DFT (r2SCAN) run on tetragonal HfCuAl5 in P4/mmm finished: formation energy from the elements = -0.25 eV atom⁻¹
DFT (r2SCAN) run on rhombohedral ordered Cd0.2Zn0.8Te in R3m finished: frequency of the lowest Γ-point optical mode (negative values denote imaginary frequencies) = 26.53 cm-1, mean clamped-ion dielectric constant = 7.740, zero-frequency electronic refractive index (directional average) = 2.782
SevenNet-0 (machine-learned potential) run on YLu3Sb2S2 in Cm finished: formation energy from the elements = -1.52 eV atom⁻¹
r²SCAN+rVV10 run on tetragonal YCuOSe in P4/nmm, 10 GPa finished: cell volume per atom = 14.8 Å³ per atom
DFT (r2SCAN) run on orthorhombic Cs3RbAuBr3 in Amm2 finished: crystal density = 4.058 g/cm³, average distance from each atom to its closest neighbor = 3.567 angstrom, cell parameter a = 5.103 angstrom, lattice constant b = 14.41 angstrom, c lattice constant = 10.25 angstrom, average bond length from Cs to its 6 closest atoms = 3.635 angstrom
PET-OMat-S (machine-learned potential) run on trigonal Cs2LiIrBr6 in P-3m1 finished: B0 = 8 GPa
DFT (PBEsol) run on tetragonal SbSeO in I4/mmm, lattice fixed to that of SbSO finished: frequency of the lowest Γ-point optical mode (negative values denote imaginary frequencies) = 39.44 cm-1
BEEF-vdW run on PbB2S3F2 in P31m finished: effective mass of electrons = 1.15 mₑ
DFT (PBEsol) run on hexagonal CsCdP in P-6m2 finished: calculated band gap Eg = 0.29 eV
r²SCAN+D3(BJ)-ATM run on trigonal RbLiPdF6 in P312 finished: formation energy from the elements = -2.30 eV atom⁻¹
BEEF-vdW run on trigonal ZrTi2Te6 in P-31m finished: N(E) within ~0.2 eV of EF = 0.488 states/eV per atom
GW (G₀W₀@r²SCAN) run on HfTi4S10 in C2/m finished: calculated minimum direct energy gap = 1.115 eV
EAM (force field) run on NiCu2Al in P4/mmm finished: frequency of the lowest Γ-point optical mode (negative values denote imaginary frequencies) = 132.2 cm-1
DFT (PBEsol) run on MoCo3 in I4/mmm, on the lattice of MoPt3 finished: net magnetic moment μ = 0.69 μ_B/atom
HISS run on orthorhombic PtCuPS2 in Cmc21 finished: cell volume per atom = 16.4 Å³ per atom
hybrid DFT (HSE06) run on monoclinic strontium metavanadate in C2/m finished: calculated band gap Eg = 3.99 eV
DFT (PBEsol) run on tetragonal ScPtCd in I4mm (remark: without LO-TO splitting) finished: maximum zone-center phonon frequency (no LO-TO splitting) = 256 cm-1
DFT (LDA) run on tetragonal Li2BeZnSb2 in P-4m2 (remark: doubtful: the result may owe much to the strain of another method's geometry) finished: calculated minimum direct energy gap = 0.867 eV
DFT (r2SCAN) run on orthorhombic ordered Cd0.75Mg0.25O in Pmmm, lattice fixed to that of Ca3MgO4 finished: calculated band gap Eg = 0.37 eV
DSH run on tetragonal Ga2AlP3 in I-4m2, (001) plane strained biaxially by +1.5% finished: calculated band gap Eg = 2.16 eV
DFT (r2SCAN) run on orthorhombic Ba3SiO in Imma (remark: doubtful: the gap is so narrow that the bands may be inverted) finished: effective mass of electrons = 0.20 mₑ
DFT (r2SCAN) run on cubic VWTiRu in F-43m finished: B0 = 240 GPa
SCAN run on monoclinic lead titanium oxide in P21/m finished: calculated band gap Eg = 3.29 eV
HSE12s run on rhombohedral CuGePTe in R3m finished: N(E) within ~0.2 eV of EF = 0.217 states/eV per atom, mean Fermi velocity ⟨vF⟩ = 4.397 10⁵ m/s
DFT (r2SCAN) run on tetragonal sodium lithium sulfate in I-4, lattice fixed to that of NaLiSeO4 (remark: without LO-TO splitting) finished: maximum zone-center phonon frequency (no LO-TO splitting) = 1095 cm-1
optPBE-vdW run on orthorhombic Sc3AlSi2 in Immm, under +1.12% shear between [100] and [010] finished: N(E) within ~0.2 eV of EF = 0.612 states/eV per atom, energy relative to the unstrained structure = 0.720 meV atom⁻¹, shear stress σs = 1.083 GPa
DFT (r2SCAN) run on rhombohedral ordered Ge0.25Si0.75 in R3m, (0001) plane strained biaxially by -0.8% finished: calculated band gap Eg = 0.66 eV
rVV10 run on trigonal Hf3PtSe8 in P-3m1, biaxially strained by +1.6% in the (0001) plane, cell otherwise fixed finished: frequency of the lowest Γ-point optical mode (negative values denote imaginary frequencies) = 14.36 cm-1
hybrid DFT (HSE06) run on rhombohedral InGa4P3As2 in R3m, uniaxial [11-20] strain of +1.5% (remark: without LO-TO splitting) finished: maximum zone-center phonon frequency (no LO-TO splitting) = 383 cm-1
MACE-MPA-0 (machine-learned potential) run on Sc2MgO4 in R3m finished: C44 = 60.52 GPa, Poisson's ratio νH in the Hill approximation = 0.323, polycrystalline P-wave velocity = 7.743 km/s, vt (polycrystal) = 3.959 km/s, Debye temperature from elastic constants = 569.7 K
DFT (r2SCAN) run on hexagonal Ba3Y in P-6m2 finished: c-axis resistivity–mean free path product = 91.32 10⁻¹⁶ Ω m²
MACE-MPA-0 (machine-learned potential) run on trigonal SrPtTeO6 in P312 finished: Hill-averaged shear modulus GH = 40.94 GPa, VRH Young's modulus = 107.2 GPa, C11 = 187.8 GPa, C12 = 86.79 GPa, C13 = 50.99 GPa, C33 = 122.3 GPa